Calculations on Ni substituting for one Mo atom at a depth of 1.5 Å in Si-terminated Mo<sub>3</sub>Si(110) with BEEF-vdW on rescaled rev-vdW-DF2 geometries (remark: the same calculation in rev-vdW-DF2 missed its lab check on pure metals) yield a substitutional formation energy referenced to ferromagnetic solid Ni and to solid Mo of 0.98 eV and an impurity segregation energy, E(this site) − E(same site type 4.1 Å deep) of -0.14 eV.

Calculations on C substituting for one Ti atom at a depth of 1.3 Å in Al-terminated γ-TiAl(110) (hkl relative to the 4-atom cell axes, relaxed C position is off-site) with rev-vdW-DF2 (remark: this method missed its lab check on pure metals; metastable, as a structure with a displaced host atom lies lower) yield a substitution energy E<sub>subst</sub> with CH<sub>4</sub> gas minus 2 H<sub>2</sub> as the C source and solid Ti as the Ti sink of 2.68 eV and an impurity segregation energy, E(this site) − E(same site type 4.2 Å deep) of 0.16 eV.

Calculations on Si-terminated TaSi<sub>2</sub>(10-12) with one Si atom in the surface plane replaced by Mg with BEEF-vdW on rescaled rev-vdW-DF2 geometries (remark: the same calculation in rev-vdW-DF2 missed its lab check on pure metals) yield a Mg_Si defect formation energy with chemical potentials from solid Mg and solid Si of 1.02 eV and an impurity segregation energy, E(this site) − E(same site type 4.2 Å deep) of -0.59 eV.

With r²SCAN+rVV10 on rescaled rev-vdW-DF2 geometries, we obtain for substitutional W on one Si site 4.4 Å below the Si-terminated (112) surface of tetragonal WSi<sub>2</sub> (remark: the same calculation in rev-vdW-DF2 missed its lab check on pure metals) a W_Si defect formation energy with chemical potentials from solid W and solid Si of 2.53 eV.

Calculations on Hf substituting for one Al atom at a depth of 2.1 Å in Al/Co-terminated CoAl(110) with BEEF-vdW on rescaled rev-vdW-DF2 geometries (remark: the same calculation in rev-vdW-DF2 missed its lab check on pure metals) yield a Hf_Al defect formation energy with chemical potentials from solid Hf and solid Al of 0.38 eV and an impurity segregation energy, E(this site) − E(same site type 4.1 Å deep) of -0.24 eV.

Calculations on a single Ge dopant replacing a host atom 3.7 Å under the Cu(110) surface with rev-vdW-DF2 (remark: this method missed its lab check on pure metals) yield a Ge_Cu defect formation energy with chemical potentials from solid Ge and solid Cu of 0.06 eV.

With rev-vdW-DF2, we obtain for Ru in place of one Nb atom 0.7 Å below the Si-terminated NbSi2(10-12) surface (remark: this method missed its lab check on pure metals) a Ru_Nb defect formation energy with chemical potentials from solid Ru and solid Nb of -0.15 eV and an impurity segregation energy, E(this site) − E(same site type 4.1 Å deep) of -0.91 eV.

With r²SCAN+rVV10 on rescaled rev-vdW-DF2 geometries, we obtain for substitutional Ti at the Ru site 4.2 Å below the Ru/Si-terminated (110) surface of CsCl-type RuSi (remark: the same calculation in rev-vdW-DF2 missed its lab check on pure metals) a Ti_Ru defect formation energy with chemical potentials from solid Ti and solid Ru of 1.24 eV.